r²SCAN run on La5Ir2Pt2 (Cmce, no. 64) finished: average Bader volume per La atom = 22.1 Å^3, average Bader volume per Ir atom = 28.7 Å^3, average Bader volume per Pt atom = 33.0 Å^3
r²SCAN run on Mg8Au2Sn (Cm, no. 8) finished: average Bader volume per Mg atom = 8.1 Å^3, average Bader volume per Au atom = 54.2 Å^3, average Bader volume per Sn atom = 53.8 Å^3
r²SCAN run on Sc2Rh3Si5 (C2/c, no. 15) finished: average Bader volume per Sc atom = 11.3 Å^3, average Bader volume per Rh atom = 20.2 Å^3, average Bader volume per Si atom = 14.1 Å^3
r²SCAN run on Ir4Zn5 (I4/mmm) finished: average Bader volume per Ir atom = 17.1 Å^3, average Bader volume per Zn atom = 11.0 Å^3